Simulation summary

r2SCAN+rVV10 gives β-Si3N4(10-10) with 4.5 NH2 and 4.5 NH per nm², after replacing 3.0 NH2 per nm² by F (1.32 nm² cell) (remark: from a provisional projection) a mean F-Si ICOHP (added F bonded to 1 Si) of -8.49 eV and a mean F-Si bond order ICOBI (added F bonded to 1 Si) of 0.62.